Simulation summary

Formula & Space group & Method & Density of states within about 0.2 eV of the Fermi level [states/eV per atom] \\
\hline
Ba$_{4}$Mg$_{3}$Li & P4/mmm, tetragonal & rMS-RPBEl & 0.998 \\